Within r2SCAN, an O atom (bonded to 1 Ga and 3 Zn; 2.81 Å from the defect) at interstitial H (charge -1; as a hydroxyl; nearest metals Ga at 2.4 Å, Zn at 2.5 Å, Zn at 2.6 Å, Ga at 2.8 Å and Ga at 3.0 Å) in amorphous In-Ga-Zn-O (In:Ga:Zn = 1:1:4) (remark: such values missed their lab check; a learned potential made the glass; it may ionize in a larger cell; metals trap two of the electrons, and in HSE06 such forms are almost never as stable as charge +1) is found to have an oxygen-17 quadrupolar coupling C_Q of 2.35 MHz and an asymmetry parameter η of the electric field gradient tensor of 0.79.